{"compound": "the gas-phase reaction [LiCl]2 → 2 LiCl", "method": "ωB97M(2)//PBE0-D3(BJ)", "dissociation enthalpy at 298 K [kJ/mol]": 209.6}
{"compound": "Cu5As2", "space_group": "Ibam", "system": "r2SCAN structure, axes c < a < b", "method": "r2SCAN + Boltzmann transport with a constant relaxation time", "remark": "this method missed its lab check on Hall coefficients for a constant mean free path", "ordinary weak-field Hall coefficient at 295 K (negative if electron-like) (field along a) [×10⁻¹⁰ m³/C]": 0.771, "ordinary weak-field Hall coefficient at 295 K (negative if electron-like) (field along b) [×10⁻¹⁰ m³/C]": 0.719, "ordinary weak-field Hall coefficient at 295 K (negative if electron-like) (field along c) [×10⁻¹⁰ m³/C]": 1.23, "ordinary weak-field Hall coefficient at 295 K (negative if electron-like) (averaged over directions) [×10⁻¹⁰ m³/C]": 0.908}
{"compound": "wurtzite AlN alloyed with Ca and Ti at 8.33% and 8.33% of the cation sites, respectively", "system": "(0001) film at +3% biaxial strain, one quasi-random Al40Ca4Ti4N48 cell, single domain", "method": "r²SCAN", "remark": "not checked against measurements", "piezoelectric constant e33 [C/m²]": 2.40, "piezoelectric constant e31 [C/m²]": -0.37, "piezoelectric constant e15 [C/m²]": -0.10, "piezoelectric constant e31,f of a clamped film [C/m²]": -1.55}
{"compound": "oxygen-deficient ferroelectric o-phase HfO2 (Pca2_1), uncompensated, O-site vacancy fraction 3.12%", "system": "(001) film at 0% biaxial strain, Hf32O62 cell, uniform polarization reversal through the tetragonal structure", "method": "DFT-LDA", "remark": "not checked against measurements", "switching barrier [meV per formula unit]": 79.4, "energy of the reversed state relative to the start, with the dopants left in place [meV per formula unit]": 0.0, "spontaneous polarization (half the charge switched along c) [μC/cm²]": 58.3}